Relaxed structures from a DFT study of MgCp2 adsorbed on hydroxylated rutile SnO2(110), with 4.7 terminal OH and 4.7 bridging OH per nm²

They can include metastable forms and reference structures, such as a clean host or a free molecule. Learned potentials proposed many of the starting structures, and made any amorphous part.

A slab (C10H34MgO108Sn48), relaxed in r2SCAN+rVV10 with the first 90 atoms held:
201
Lattice="11.7086 0 0 4.0184 10.9974 0 0 0 36" pbc="T T F"
H 0.828 0.143 5.003
H 3.453 1.976 5.006
H 6.062 3.806 5
H 8.692 5.643 5.003
H 11.317 7.475 5.007
H 13.927 9.304 5.001
O 2.922 1.295 5.444
O 5.537 3.125 5.444
O 8.164 4.962 5.444
O 10.786 6.794 5.445
O 13.402 8.622 5.445
O 4.319 10.459 5.444
H 6.565 1.755 5.693
H 9.187 3.588 5.692
H 11.807 5.422 5.694
H 2.718 7.256 5.695
H 5.341 9.089 5.694
H 7.963 10.921 5.693
O 7.095 1.01 6.107
O 9.716 2.843 6.107
O 12.337 4.676 6.109
O 3.249 6.51 6.108
O 5.871 8.343 6.108
O 8.492 10.176 6.108
O 9.669 0.12 7.24
O 12.29 1.953 7.241
O 3.202 3.786 7.242
O 5.824 5.619 7.24
O 8.445 7.452 7.241
O 11.066 9.284 7.242
Sn 2.659 1.777 7.392
Sn 5.279 3.61 7.392
Sn 7.901 5.443 7.391
Sn 10.522 7.275 7.392
Sn 13.143 9.109 7.392
Sn 4.056 10.942 7.392
Sn 8.5 1.793 7.465
Sn 11.122 3.626 7.466
Sn 2.034 5.459 7.466
Sn 4.655 7.292 7.465
Sn 7.277 9.125 7.465
Sn 9.898 10.958 7.466
O 4.719 1.633 7.638
O 7.339 3.466 7.635
O 9.961 5.299 7.638
O 12.582 7.132 7.638
O 3.494 8.965 7.635
O 6.116 10.798 7.637
O 7.262 0.776 8.745
O 9.883 2.609 8.745
O 12.504 4.442 8.746
O 3.417 6.274 8.745
O 6.038 8.107 8.745
O 8.659 9.94 8.746
O 11.658 0.071 9.449
O 2.571 1.904 9.449
O 5.192 3.738 9.449
O 7.813 5.571 9.449
O 10.434 7.403 9.45
O 13.056 9.236 9.45
Sn 1.314 0.911 10.747
O 5.114 1.058 10.712
Sn 3.936 2.744 10.747
O 7.735 2.891 10.712
Sn 6.556 4.577 10.747
O 10.356 4.724 10.713
Sn 9.178 6.41 10.747
O 12.977 6.557 10.713
Sn 11.799 8.243 10.747
O 3.89 8.39 10.713
Sn 14.42 10.076 10.748
O 6.511 10.223 10.714
Sn 7.173 0.904 10.802
Sn 9.794 2.737 10.802
Sn 12.415 4.57 10.802
Sn 3.328 6.403 10.802
Sn 5.949 8.236 10.802
Sn 8.57 10.069 10.803
O 9.226 0.759 10.857
O 11.847 2.592 10.857
O 2.76 4.425 10.857
O 5.381 6.258 10.858
O 8.002 8.091 10.858
O 10.623 9.924 10.857
O 2.657 1.782 12.054
O 5.278 3.615 12.054
O 7.899 5.448 12.054
O 10.52 7.28 12.055
O 13.141 9.114 12.055
O 4.054 10.947 12.054
O 7.122 0.974 12.854
O 9.746 2.809 12.853
O 12.369 4.64 12.857
O 3.279 6.47 12.858
O 5.903 8.305 12.858
O 8.521 10.137 12.858
Sn 11.696 0.017 14.096
O 9.642 0.165 14.063
Sn 2.608 1.849 14.095
Sn 8.466 1.844 14.145
O 12.261 1.997 14.068
Sn 5.23 3.683 14.097
O 3.176 3.829 14.074
Sn 7.851 5.516 14.096
O 5.798 5.661 14.069
Sn 10.474 7.349 14.094
O 8.419 7.496 14.075
Sn 13.094 9.181 14.096
O 11.04 9.331 14.068
Sn 5.845 0.013 14.155
O 4.668 1.699 14.21
O 7.288 3.53 14.213
Sn 11.088 3.679 14.154
O 9.907 5.363 14.209
Sn 13.709 5.511 14.164
O 12.532 7.197 14.203
Sn 4.622 7.343 14.156
O 3.443 9.029 14.211
Sn 7.243 9.177 14.164
O 6.063 10.861 14.203
O 7.205 0.872 15.467
O 9.813 2.695 15.465
O 12.437 4.523 15.47
O 3.371 6.351 15.472
O 5.984 8.178 15.473
O 8.605 10.036 15.472
O 11.612 0.137 16.166
O 2.531 1.958 16.163
O 5.156 3.798 16.175
O 7.768 5.624 16.174
O 10.397 7.461 16.161
O 13.01 9.303 16.165
O 10.292 4.77 17.343
O 12.934 6.62 17.284
O 3.855 8.443 17.333
O 6.466 10.285 17.289
Sn 1.286 0.954 17.439
O 5.095 1.136 17.354
Sn 3.893 2.789 17.434
O 7.691 2.95 17.416
Sn 6.518 4.632 17.44
Sn 9.151 6.464 17.431
Sn 11.768 8.284 17.438
Sn 14.397 10.107 17.428
Sn 7.141 0.955 17.51
Sn 9.757 2.787 17.506
Sn 12.362 4.637 17.521
Sn 3.273 6.462 17.522
Sn 5.914 8.307 17.523
Sn 8.526 10.141 17.523
O 9.206 0.787 17.671
O 11.82 2.623 17.675
O 2.724 4.452 17.658
O 5.351 6.3 17.733
O 7.991 8.133 17.656
O 10.603 9.96 17.672
O 2.688 1.741 18.81
O 5.253 3.635 18.817
O 7.892 5.474 18.817
O 10.548 7.236 18.807
O 13.161 9.078 18.8
O 4.072 10.922 18.805
H 3.224 0.998 19.217
H 11.062 6.479 19.215
H 5.741 2.967 19.339
H 8.362 4.777 19.322
H 13.656 8.352 19.264
H 4.572 10.215 19.287
O 9.48 3.095 19.539
O 11.987 5.022 19.478
O 2.823 6.783 19.48
O 5.773 8.826 19.485
O 8.291 10.623 19.481
O 6.973 1.287 19.553
H 6.303 0.679 19.908
H 10.29 3.486 19.907
H 12.805 5.326 19.898
H 7.714 9.961 19.893
H 9.515 0.143 20.137
H 3.577 6.728 20.074
H 5.665 8.085 20.088
H 6.408 4.808 20.822
Mg 8.267 2.144 20.895
C 9.613 0.291 21.202
H 11.621 1.231 21.398
C 6.879 4.134 21.521
C 10.761 0.778 21.874
H 5.287 2.635 21.923
H 8.88 5.084 21.852
H 11.835 10.238 21.998
C 6.285 3.004 22.114
C 8.183 4.288 22.08
C 12.766 10.759 22.186
C 7.212 2.455 23.037
C 8.386 3.25 23.009
C 10.589 0.559 23.265
C 13.381 10.942 23.461
H 9.271 3.086 23.605
H 7.037 1.613 23.688
H 11.289 0.848 24.036
H 12.946 10.666 24.411

A slab (C10H34MgO108Sn48), relaxed in r2SCAN+rVV10 with the first 90 atoms held:
201
Lattice="11.7086 0 0 4.0184 10.9974 0 0 0 36" pbc="T T F"
H 0.828 0.143 5.003
H 3.453 1.976 5.006
H 6.062 3.806 5
H 8.692 5.643 5.003
H 11.317 7.475 5.007
H 13.927 9.304 5.001
O 2.922 1.295 5.444
O 5.537 3.125 5.444
O 8.164 4.962 5.444
O 10.786 6.794 5.445
O 13.402 8.622 5.445
O 4.319 10.459 5.444
H 6.565 1.755 5.693
H 9.187 3.588 5.692
H 11.807 5.422 5.694
H 2.718 7.256 5.695
H 5.341 9.089 5.694
H 7.963 10.921 5.693
O 7.095 1.01 6.107
O 9.716 2.843 6.107
O 12.337 4.676 6.109
O 3.249 6.51 6.108
O 5.871 8.343 6.108
O 8.492 10.176 6.108
O 9.669 0.12 7.24
O 12.29 1.953 7.241
O 3.202 3.786 7.242
O 5.824 5.619 7.24
O 8.445 7.452 7.241
O 11.066 9.284 7.242
Sn 2.659 1.777 7.392
Sn 5.279 3.61 7.392
Sn 7.901 5.443 7.391
Sn 10.522 7.275 7.392
Sn 13.143 9.109 7.392
Sn 4.056 10.942 7.392
Sn 8.5 1.793 7.465
Sn 11.122 3.626 7.466
Sn 2.034 5.459 7.466
Sn 4.655 7.292 7.465
Sn 7.277 9.125 7.465
Sn 9.898 10.958 7.466
O 4.719 1.633 7.638
O 7.339 3.466 7.635
O 9.961 5.299 7.638
O 12.582 7.132 7.638
O 3.494 8.965 7.635
O 6.116 10.798 7.637
O 7.262 0.776 8.745
O 9.883 2.609 8.745
O 12.504 4.442 8.746
O 3.417 6.274 8.745
O 6.038 8.107 8.745
O 8.659 9.94 8.746
O 11.658 0.071 9.449
O 2.571 1.904 9.449
O 5.192 3.738 9.449
O 7.813 5.571 9.449
O 10.434 7.403 9.45
O 13.056 9.236 9.45
Sn 1.314 0.911 10.747
O 5.114 1.058 10.712
Sn 3.936 2.744 10.747
O 7.735 2.891 10.712
Sn 6.556 4.577 10.747
O 10.356 4.724 10.713
Sn 9.178 6.41 10.747
O 12.977 6.557 10.713
Sn 11.799 8.243 10.747
O 3.89 8.39 10.713
Sn 14.42 10.076 10.748
O 6.511 10.223 10.714
Sn 7.173 0.904 10.802
Sn 9.794 2.737 10.802
Sn 12.415 4.57 10.802
Sn 3.328 6.403 10.802
Sn 5.949 8.236 10.802
Sn 8.57 10.069 10.803
O 9.226 0.759 10.857
O 11.847 2.592 10.857
O 2.76 4.425 10.857
O 5.381 6.258 10.858
O 8.002 8.091 10.858
O 10.623 9.924 10.857
O 2.657 1.782 12.054
O 5.278 3.615 12.054
O 7.899 5.448 12.054
O 10.52 7.28 12.055
O 13.141 9.114 12.055
O 4.054 10.947 12.054
O 7.122 0.974 12.854
O 9.746 2.809 12.854
O 12.369 4.639 12.857
O 3.279 6.47 12.858
O 5.902 8.305 12.858
O 8.521 10.136 12.857
Sn 11.696 0.017 14.096
O 9.642 0.165 14.063
Sn 2.608 1.849 14.094
Sn 8.467 1.845 14.145
O 12.261 1.997 14.068
Sn 5.23 3.684 14.096
O 3.175 3.829 14.074
Sn 7.851 5.516 14.096
O 5.798 5.661 14.069
Sn 10.473 7.349 14.095
O 8.418 7.495 14.075
Sn 13.094 9.182 14.096
O 11.04 9.33 14.069
Sn 5.844 0.013 14.154
O 4.668 1.699 14.208
O 7.288 3.53 14.213
Sn 11.087 3.679 14.155
O 9.907 5.363 14.21
Sn 13.708 5.511 14.164
O 12.531 7.197 14.204
Sn 4.621 7.343 14.156
O 3.443 9.029 14.211
Sn 7.242 9.177 14.164
O 6.063 10.861 14.202
O 7.206 0.872 15.465
O 9.813 2.696 15.467
O 12.434 4.526 15.472
O 3.37 6.351 15.472
O 5.982 8.179 15.472
O 8.607 10.032 15.47
O 11.611 0.138 16.164
O 2.529 1.959 16.161
O 5.157 3.798 16.173
O 7.769 5.625 16.175
O 10.397 7.459 16.163
O 13.009 9.303 16.166
O 5.092 1.134 17.341
O 12.935 6.621 17.289
O 3.851 8.44 17.332
O 6.467 10.285 17.285
Sn 1.286 0.954 17.438
Sn 3.893 2.788 17.431
O 7.695 2.952 17.416
Sn 6.518 4.631 17.44
O 10.289 4.768 17.356
Sn 9.149 6.465 17.435
Sn 11.768 8.284 17.439
Sn 14.398 10.108 17.428
Sn 7.139 0.956 17.506
Sn 9.757 2.784 17.511
Sn 12.362 4.637 17.523
Sn 3.273 6.46 17.523
Sn 5.911 8.308 17.522
Sn 8.525 10.142 17.521
O 9.205 0.787 17.671
O 11.82 2.623 17.673
O 2.724 4.45 17.655
O 5.351 6.301 17.732
O 7.988 8.133 17.66
O 10.603 9.96 17.675
O 2.688 1.741 18.807
O 5.255 3.631 18.817
O 7.887 5.478 18.817
O 10.547 7.237 18.811
O 13.157 9.089 18.805
O 4.08 10.915 18.8
H 3.223 0.998 19.216
H 11.061 6.479 19.217
H 5.748 2.95 19.321
H 8.347 4.791 19.341
H 13.648 8.381 19.292
H 4.595 10.198 19.258
O 6.939 1.324 19.537
O 11.992 5.024 19.481
O 2.839 6.767 19.486
O 5.76 8.844 19.479
O 8.294 10.627 19.478
O 9.504 3.05 19.555
H 6.294 0.697 19.904
H 10.303 3.471 19.911
H 12.811 5.342 19.891
H 7.731 9.962 19.901
H 3.564 6.579 20.089
H 5.519 8.123 20.068
H 9.733 0.283 20.157
H 6.403 4.804 20.821
Mg 8.249 2.128 20.895
C 9.511 0.22 21.212
H 11.922 9.679 21.301
C 6.869 4.125 21.52
H 5.277 2.584 21.847
C 12.634 10.305 21.823
H 8.83 5.091 21.927
H 11.103 1.494 22.111
C 6.266 2.958 22.077
C 8.134 4.285 22.115
C 10.277 0.807 22.246
C 7.165 2.403 23.007
C 8.322 3.224 23.038
C 12.843 10.348 23.226
C 9.832 0.266 23.489
H 7.008 1.516 23.602
H 9.17 3.092 23.691
H 12.289 9.78 23.959
H 10.205 0.546 24.463

A slab (C10H34MgO108Sn48), relaxed in r2SCAN+rVV10 with the first 90 atoms held:
201
Lattice="11.7086 0 0 4.0184 10.9974 0 0 0 36" pbc="T T F"
H 0.828 0.143 5.003
H 3.453 1.976 5.006
H 6.062 3.806 5
H 8.692 5.643 5.003
H 11.317 7.475 5.007
H 13.927 9.304 5.001
O 2.922 1.295 5.444
O 5.537 3.125 5.444
O 8.164 4.962 5.444
O 10.786 6.794 5.445
O 13.402 8.622 5.445
O 4.319 10.459 5.444
H 6.565 1.755 5.693
H 9.187 3.588 5.692
H 11.807 5.422 5.694
H 2.718 7.256 5.695
H 5.341 9.089 5.694
H 7.963 10.921 5.693
O 7.095 1.01 6.107
O 9.716 2.843 6.107
O 12.337 4.676 6.109
O 3.249 6.51 6.108
O 5.871 8.343 6.108
O 8.492 10.176 6.108
O 9.669 0.12 7.24
O 12.29 1.953 7.241
O 3.202 3.786 7.242
O 5.824 5.619 7.24
O 8.445 7.452 7.241
O 11.066 9.284 7.242
Sn 2.659 1.777 7.392
Sn 5.279 3.61 7.392
Sn 7.901 5.443 7.391
Sn 10.522 7.275 7.392
Sn 13.143 9.109 7.392
Sn 4.056 10.942 7.392
Sn 8.5 1.793 7.465
Sn 11.122 3.626 7.466
Sn 2.034 5.459 7.466
Sn 4.655 7.292 7.465
Sn 7.277 9.125 7.465
Sn 9.898 10.958 7.466
O 4.719 1.633 7.638
O 7.339 3.466 7.635
O 9.961 5.299 7.638
O 12.582 7.132 7.638
O 3.494 8.965 7.635
O 6.116 10.798 7.637
O 7.262 0.776 8.745
O 9.883 2.609 8.745
O 12.504 4.442 8.746
O 3.417 6.274 8.745
O 6.038 8.107 8.745
O 8.659 9.94 8.746
O 11.658 0.071 9.449
O 2.571 1.904 9.449
O 5.192 3.738 9.449
O 7.813 5.571 9.449
O 10.434 7.403 9.45
O 13.056 9.236 9.45
Sn 1.314 0.911 10.747
O 5.114 1.058 10.712
Sn 3.936 2.744 10.747
O 7.735 2.891 10.712
Sn 6.556 4.577 10.747
O 10.356 4.724 10.713
Sn 9.178 6.41 10.747
O 12.977 6.557 10.713
Sn 11.799 8.243 10.747
O 3.89 8.39 10.713
Sn 14.42 10.076 10.748
O 6.511 10.223 10.714
Sn 7.173 0.904 10.802
Sn 9.794 2.737 10.802
Sn 12.415 4.57 10.802
Sn 3.328 6.403 10.802
Sn 5.949 8.236 10.802
Sn 8.57 10.069 10.803
O 9.226 0.759 10.857
O 11.847 2.592 10.857
O 2.76 4.425 10.857
O 5.381 6.258 10.858
O 8.002 8.091 10.858
O 10.623 9.924 10.857
O 2.657 1.782 12.054
O 5.278 3.615 12.054
O 7.899 5.448 12.054
O 10.52 7.28 12.055
O 13.141 9.114 12.055
O 4.054 10.947 12.054
O 7.121 0.974 12.854
O 9.746 2.809 12.854
O 12.367 4.64 12.857
O 3.281 6.472 12.858
O 5.902 8.303 12.858
O 8.522 10.137 12.857
Sn 11.697 0.017 14.093
O 9.64 0.165 14.066
Sn 8.465 1.845 14.144
Sn 2.608 1.85 14.096
O 12.262 2 14.068
Sn 5.228 3.683 14.096
O 3.175 3.829 14.069
Sn 7.852 5.517 14.094
O 5.797 5.661 14.076
Sn 10.474 7.35 14.096
O 8.421 7.497 14.075
Sn 13.093 9.182 14.097
O 11.039 9.33 14.068
Sn 5.844 0.013 14.156
O 4.667 1.698 14.21
O 7.286 3.53 14.214
Sn 11.088 3.68 14.157
O 9.911 5.364 14.206
Sn 13.708 5.511 14.156
O 12.531 7.196 14.21
Sn 4.621 7.344 14.163
O 3.442 9.029 14.207
Sn 7.243 9.179 14.162
O 6.065 10.865 14.205
O 7.204 0.871 15.466
O 9.812 2.698 15.464
O 12.444 4.528 15.477
O 3.358 6.341 15.472
O 5.987 8.189 15.469
O 8.607 10.033 15.475
O 11.615 0.142 16.157
O 2.528 1.973 16.171
O 5.144 3.791 16.175
O 7.782 5.619 16.166
O 10.401 7.461 16.17
O 13.003 9.3 16.168
O 10.295 4.778 17.338
O 3.836 8.443 17.27
O 6.475 10.29 17.297
Sn 1.284 0.952 17.439
O 5.092 1.135 17.362
Sn 3.893 2.789 17.446
O 7.688 2.949 17.404
Sn 6.52 4.633 17.424
Sn 9.144 6.468 17.435
O 12.934 6.61 17.354
Sn 11.77 8.285 17.446
Sn 14.401 10.112 17.42
Sn 7.14 0.955 17.509
Sn 9.753 2.791 17.503
Sn 12.358 4.63 17.527
Sn 3.288 6.468 17.52
Sn 5.902 8.311 17.52
Sn 8.527 10.14 17.527
O 5.364 6.297 17.649
O 9.207 0.79 17.666
O 11.817 2.619 17.664
O 2.722 4.461 17.736
O 7.981 8.136 17.676
O 10.605 9.959 17.677
O 2.684 1.744 18.821
O 5.257 3.645 18.819
O 7.891 5.467 18.807
O 10.537 7.25 18.819
O 13.164 9.089 18.803
O 4.085 10.904 18.794
H 3.214 1 19.23
H 4.614 10.161 19.219
H 5.75 2.981 19.34
H 8.359 4.767 19.31
H 11.033 6.509 19.255
H 13.666 8.395 19.294
O 6.976 1.294 19.549
O 9.475 3.103 19.532
O 11.89 4.922 19.496
O 3.158 6.974 19.485
O 5.62 8.785 19.466
O 8.309 10.628 19.489
H 6.3 0.692 19.903
H 10.278 3.538 19.87
H 5.011 8.135 19.853
H 7.805 9.944 19.953
H 9.562 0.185 20.118
H 12.656 4.909 20.079
H 3.147 6.223 20.087
H 6.445 4.846 20.837
Mg 8.269 2.151 20.891
C 9.613 0.293 21.191
H 11.644 1.145 21.504
C 6.896 4.149 21.526
C 10.745 0.719 21.929
H 5.276 2.669 21.89
H 8.906 5.062 21.896
H 11.768 10.278 21.871
C 6.277 3.021 22.098
C 8.196 4.274 22.105
C 12.703 10.766 22.115
C 7.182 2.446 23.026
C 8.37 3.221 23.023
C 10.503 0.468 23.303
C 13.265 10.892 23.424
H 9.244 3.034 23.628
H 6.984 1.6 23.665
H 11.176 0.706 24.113
H 12.777 10.605 24.345

A slab (C10H34MgO108Sn48), relaxed in r2SCAN+rVV10 with the first 90 atoms held:
201
Lattice="11.7086 0 0 4.0184 10.9974 0 0 0 36" pbc="T T F"
H 0.828 0.143 5.003
H 3.453 1.976 5.006
H 6.062 3.806 5
H 8.692 5.643 5.003
H 11.317 7.475 5.007
H 13.927 9.304 5.001
O 2.922 1.295 5.444
O 5.537 3.125 5.444
O 8.164 4.962 5.444
O 10.786 6.794 5.445
O 13.402 8.622 5.445
O 4.319 10.459 5.444
H 6.565 1.755 5.693
H 9.187 3.588 5.692
H 11.807 5.422 5.694
H 2.718 7.256 5.695
H 5.341 9.089 5.694
H 7.963 10.921 5.693
O 7.095 1.01 6.107
O 9.716 2.843 6.107
O 12.337 4.676 6.109
O 3.249 6.51 6.108
O 5.871 8.343 6.108
O 8.492 10.176 6.108
O 9.669 0.12 7.24
O 12.29 1.953 7.241
O 3.202 3.786 7.242
O 5.824 5.619 7.24
O 8.445 7.452 7.241
O 11.066 9.284 7.242
Sn 2.659 1.777 7.392
Sn 5.279 3.61 7.392
Sn 7.901 5.443 7.391
Sn 10.522 7.275 7.392
Sn 13.143 9.109 7.392
Sn 4.056 10.942 7.392
Sn 8.5 1.793 7.465
Sn 11.122 3.626 7.466
Sn 2.034 5.459 7.466
Sn 4.655 7.292 7.465
Sn 7.277 9.125 7.465
Sn 9.898 10.958 7.466
O 4.719 1.633 7.638
O 7.339 3.466 7.635
O 9.961 5.299 7.638
O 12.582 7.132 7.638
O 3.494 8.965 7.635
O 6.116 10.798 7.637
O 7.262 0.776 8.745
O 9.883 2.609 8.745
O 12.504 4.442 8.746
O 3.417 6.274 8.745
O 6.038 8.107 8.745
O 8.659 9.94 8.746
O 11.658 0.071 9.449
O 2.571 1.904 9.449
O 5.192 3.738 9.449
O 7.813 5.571 9.449
O 10.434 7.403 9.45
O 13.056 9.236 9.45
Sn 1.314 0.911 10.747
O 5.114 1.058 10.712
Sn 3.936 2.744 10.747
O 7.735 2.891 10.712
Sn 6.556 4.577 10.747
O 10.356 4.724 10.713
Sn 9.178 6.41 10.747
O 12.977 6.557 10.713
Sn 11.799 8.243 10.747
O 3.89 8.39 10.713
Sn 14.42 10.076 10.748
O 6.511 10.223 10.714
Sn 7.173 0.904 10.802
Sn 9.794 2.737 10.802
Sn 12.415 4.57 10.802
Sn 3.328 6.403 10.802
Sn 5.949 8.236 10.802
Sn 8.57 10.069 10.803
O 9.226 0.759 10.857
O 11.847 2.592 10.857
O 2.76 4.425 10.857
O 5.381 6.258 10.858
O 8.002 8.091 10.858
O 10.623 9.924 10.857
O 2.657 1.782 12.054
O 5.278 3.615 12.054
O 7.899 5.448 12.054
O 10.52 7.28 12.055
O 13.141 9.114 12.055
O 4.054 10.947 12.054
O 7.123 0.976 12.848
O 9.743 2.808 12.848
O 12.366 4.641 12.847
O 3.279 6.474 12.849
O 5.9 8.307 12.85
O 8.519 10.139 12.849
O 9.642 0.164 14.043
O 12.262 1.995 14.044
O 3.177 3.831 14.044
O 5.797 5.662 14.043
O 8.418 7.496 14.046
O 11.041 9.329 14.046
Sn 11.695 0.018 14.101
Sn 2.607 1.852 14.098
Sn 5.229 3.685 14.098
Sn 7.85 5.518 14.098
Sn 10.471 7.351 14.1
Sn 13.093 9.183 14.102
Sn 5.845 0.012 14.154
O 4.667 1.699 14.19
Sn 8.466 1.844 14.155
O 7.288 3.53 14.191
Sn 11.087 3.677 14.152
O 9.909 5.363 14.191
Sn 13.71 5.512 14.156
O 12.531 7.197 14.189
Sn 4.623 7.343 14.156
O 3.443 9.029 14.193
Sn 7.241 9.176 14.161
O 6.063 10.862 14.189
O 12.454 4.512 15.449
O 7.213 0.848 15.452
O 9.832 2.683 15.453
O 3.367 6.352 15.457
O 5.985 8.177 15.459
O 8.612 10.014 15.451
O 11.602 0.141 16.16
O 2.518 1.981 16.15
O 5.141 3.815 16.154
O 7.762 5.642 16.154
O 10.385 7.476 16.155
O 13.012 9.307 16.16
O 12.92 6.614 17.249
O 6.461 10.285 17.239
O 5.068 1.121 17.259
O 7.686 2.949 17.266
O 10.306 4.783 17.269
O 3.849 8.45 17.3
Sn 1.283 0.956 17.43
Sn 3.903 2.79 17.429
Sn 6.527 4.622 17.43
Sn 9.147 6.458 17.433
Sn 11.767 8.29 17.435
Sn 14.389 10.121 17.448
Sn 7.125 0.973 17.51
Sn 9.746 2.805 17.511
Sn 12.365 4.639 17.503
Sn 3.274 6.474 17.515
Sn 5.906 8.309 17.523
Sn 8.519 10.142 17.509
O 7.984 8.13 17.647
O 9.201 0.798 17.668
O 11.823 2.631 17.66
O 2.734 4.461 17.662
O 5.355 6.298 17.683
O 10.598 9.964 17.664
O 2.691 1.735 18.778
O 5.308 3.574 18.792
O 7.932 5.404 18.787
O 10.551 7.24 18.794
O 13.171 9.066 18.797
O 4.086 10.912 18.798
H 3.22 0.987 19.197
H 5.836 2.828 19.209
H 8.463 4.66 19.203
H 11.079 6.498 19.211
H 13.696 8.308 19.205
H 4.615 10.184 19.236
O 6.861 1.457 19.461
O 9.482 3.29 19.46
O 12.122 5.117 19.458
O 2.942 6.919 19.458
O 5.746 8.873 19.457
O 8.245 10.628 19.453
H 2.365 6.243 19.845
H 6.348 0.766 19.904
H 8.965 2.6 19.901
H 11.604 4.433 19.908
H 7.657 9.97 19.858
H 5.443 5.973 20.147
H 5.532 8.16 20.076
H 2.346 3.597 20.572
C 5.608 6.024 21.212
H 4.24 1.811 21.261
H 7.294 4.596 21.528
C 2.689 3.389 21.574
C 3.69 2.451 21.937
C 6.565 5.277 21.945
H 4.038 7.459 21.884
C 4.858 6.802 22.135
Mg 4.441 4.562 22.551
C 2.203 3.99 22.763
H 13.137 4.741 22.821
C 3.823 2.474 23.349
C 6.404 5.587 23.319
C 5.353 6.531 23.436
H 4.492 1.859 23.934
C 2.903 3.425 23.86
H 6.991 5.187 24.132
H 4.997 6.974 24.354
H 2.751 3.665 24.902
